compound, space group, system, theory, remark, result
β-silicon nitride, -, "substitutional zinc impurity at the silicon site, substitution level 1/12", PBEsol+SOC, doubtful, "net spin moment of the cell 0.288 μB; largest spin moment on one atom 0.105 μB; largest orbital moment on one atom, in size 0.001 μB"
OII-hafnium oxide, -, "substitutional copper impurity at the hafnium site, 12.5% Cu doping", r²SCAN, -, net spin moment of the cell 1 μB; largest spin moment on one atom 0.393 μB
scheelite-type zirconium germanate, -, "substitutional copper impurity at the germanium site, substitution level 1/4", PBEsol+SOC, -, "net spin moment of the cell 0.999 μB; largest spin moment on one atom 0.331 μB; largest orbital moment on one atom, in size 0.023 μB"
rhombohedral Al6C3N2, No. 166, "substitutional rhodium impurity at the aluminum site (next to 1 N), substitution level 1/24", r2SCAN+rVV10, "doubtful: the moment doesn't fit the electron count, so bands are partly filled on this k-mesh", net spin moment of the cell 3 μB; largest spin moment on one atom 1.321 μB
W3MoSe3Te5, Cm, "Ta substituting for W (site 2 of 3), 1 in 6", OFR2, "doubtful: the moment doesn't fit the electron count, so bands are partly filled on this k-mesh", net spin moment of the cell 0.740 μB; largest spin moment on one atom 0.153 μB
rhombohedral rhenium trichloride, No. 166, "substitutional sulfur impurity at the chlorine site (site 3 of 3), substitution level 1/18", HISS, -, net spin moment of the cell 1 μB
zircon scandium vanadate, -, "substitutional lead impurity at the scandium site, 25% Pb doping", AM05, doubtful, net spin moment of the cell 0.027 μB; largest spin moment on one atom 0.007 μB
chalcopyrite magnesium silicon arsenide, No. 122, "substitutional cobalt impurity at the silicon site, substitution level 1/10", DFT-LDA, -, net spin moment of the cell 1 μB; largest spin moment on one atom 0.748 μB
rhombohedral Ca4IrO6, No. 167, "substitutional tin impurity at the iridium site, substitution level 1/4", r²SCAN, -, net spin moment of the cell 3 μB; largest spin moment on one atom 0.573 μB
Sn3GeSi6, R3m, "In substituting for Sn (site 2 of 3), 1 in 12", r2SCAN+rVV10, "doubtful: the moment doesn't fit the electron count, so bands are partly filled on this k-mesh", net spin moment of the cell 0.556 μB; largest spin moment on one atom 0.039 μB
Cr2ZnC, P63/mmc, "neutral Zn vacancy, 32-atom cell", r²SCAN, doubtful, net spin moment of the cell 25.09 μB; largest spin moment on one atom 2.259 μB
titanite-type CaAlSiO4F, -, "substitutional antimony impurity at the silicon site, substitution level 1/4", r²SCAN, -, net spin moment of the cell 1 μB; largest spin moment on one atom 0.219 μB
tetragonal Cd4AsSe2I, No. 121, "neutral iodine vacancy, 32-atom supercell", r²SCAN, doubtful, net spin moment of the cell 0.111 μB; largest spin moment on one atom 0.004 μB
rhombohedral manganese carbodiimide, No. 166, "substitutional germanium impurity at the nitrogen site, substitution level 1/16", AK13, -, net spin moment of the cell 1 μB; largest spin moment on one atom 4.581 μB
monoclinic K2NaBP2, No. 12, "neutral potassium vacancy (8-fold site), 36-atom supercell", DFT-LDA, doubtful, net spin moment of the cell 0.001 μB; largest spin moment on one atom 0.000 μB
tetragonal Mg2CuInS4, No. 121, "substitutional manganese impurity at the copper site, substitution level 1/4", GGA-PBEsol, "doubtful: the moment doesn't fit the electron count, so bands are partly filled on this k-mesh", net spin moment of the cell 4.269 μB; largest spin moment on one atom 3.781 μB